Task: estimate the rev-vdW-DF2 result for NbPt₂Ni in I4/mmm, #139 (constrained to the HfPt₂Ni lattice).
Answer: total magnetic moment per atom 0.0 Bohr magnetons per atom

Task: estimate the WC result for CoAu₂Pd in P4/mmm, #123.
Answer: D(E) averaged from about 0.2 eV below to about 0.2 eV above E_F 1.057 states/eV per atom, average band velocity magnitude at E_F 2.854 10⁵ m/s, spin polarisation in the vicinity of the Fermi level -65.94 %, largest atomic spin magnetic moment 1.802 μB, magnetocrystalline anisotropy energy (MAE, easy axis positive) -0.094 meV atom⁻¹ and magnetocrystalline anisotropy energy per unit volume (positive values favor an easy axis) -1.021 MJ/m³

Q: What does GGA-PBEsol give for In2Al2BP5 in Cm?
A: The conduction-band effective mass is 0.43 mₑ.

Task: estimate the TASK result for Zn3In2Se6 in R3.
Answer: direction-averaged hole mass m_h (harmonic mean) 0.513 mₑ